Task: estimate the rev-vdW-DF2 result for a neutral nickel-on-zirconium antisite (Ni_Zr) in ordered Hf0.5Zr0.5Ni2 in F-43m, #216 (24-atom supercell, referenced to the pure elements) (remark: doubtful: it includes the strain energy of another functional's geometry).
Answer: defect formation energy -0.42 eV

Task: estimate the vdW-DF3-opt2 result for Ti4SnPN2 in P-6m2, #187 (remark: doubtful: it includes the strain energy of another functional's geometry).
Answer: energy of formation -1.41 eV/atom

Q: What does HSE give for hafnium on the strontium site (Hf_Sr) in Ba3Sr2In4 in P-3m1, #164 (1 in every 8 substituted)?
A: The density of states within about 0.4 eV of the Fermi level is 0.591 states/eV per atom.

Q: What does GGA-PBEsol give for a (100) slab of SrCuNiP2 in I-4m2, #119 (d_slab = 6.0 Å)?
A: The surface energy is 1.18 J/m2.

Q: What does HSE give for a (11-20) slab of ZnMoN2 in P63mc, #186 (d_slab = 7.2 Å)?
A: The ionization energy is 4.24 eV.

Q: What does r²SCAN+D3(BJ) give for a neutral fluorine vacancy (V_F) in IrAlF6 in R-3, #148 (32-atom supercell, referenced to the pure elements)?
A: The defect formation energy is 5.01 eV.

Task: estimate the HSE result for the (101) surface of Nb5Ga3 in I4/mcm (9.0 Å film) (remark: doubtful: it includes the strain energy of another functional's geometry).
Answer: surface energy 2.33 J/m2

Task: estimate the r²SCAN result for silicon on the boron site (Si_B) (site 2 of 2) in AlB2N3 in P-4m2, #115 (x_Si = 12.5%).
Answer: computed widest gap near the Fermi level 3.174 eV and computed gap between filled and empty levels 0.000 eV